Calculations on a free-standing (011) film of 8 cation layers cut from polar orthorhombic (Pca21) ZrO2 (polar axis c, with 1 × (F⁻ added on the positive face and H⁺ added on the negative face) per 38 Å² cell) with r2SCAN+rVV10 (remark: not checked against measurements; rough, as the bare film leaves this phase) yield a ΔE_rxn per pair of charges added to the faces (clean-slab reference, HF consumed, exothermic if negative) of -1.668 eV.

With LDA on r2SCAN+rVV10 geometries, we obtain for an unsupported (001) nanosheet comprising 6 cationic layers of orthorhombic Pca21-HfO2 (polar axis c, in-plane lattice relaxed, with areas as cut, with 1 × (OH⁻ added on the positive face and H⁺ added on the negative face) per 26 Å² cell) (remark: not checked against measurements; rough, as the bare film leaves this phase) a ΔE_rxn per pair of charges added to the faces (clean-slab reference, H2O consumed, exothermic if negative) of -0.884 eV.

With PBEsol on r2SCAN+rVV10 geometries, we obtain for an unsupported (011) nanosheet comprising 8 cationic layers of orthorhombic Pca21-Hf0.5Zr0.5O2 (polar axis: c, ordering: alternate Hf and Zr planes, cell area: 37 Å², adsorbed per face: 4 H2O/cell, positive-to-negative face transfer: 1 H⁺/cell) (remark: not checked against measurements; rough, as the bare film leaves this phase) a total adsorption energy E_ads of H2O per cell, referenced to the clean film (negative = exothermic) of -8.687 eV.

Calculations on free-standing wz-GaN(0001) (bulk space group P6_3mc, thickness of 4 cation layers) (2 by 2 cell, the positive face taking up 3 F⁻ and the negative face the same number of H⁺ for every 35 Å²) with r2SCAN on r2SCAN+rVV10 geometries (remark: not checked against measurements; rough, as the bare film leaves this phase) yield a ΔE_rxn per pair of charges added to the faces (clean-slab reference, HF consumed, exothermic if negative) of -3.462 eV.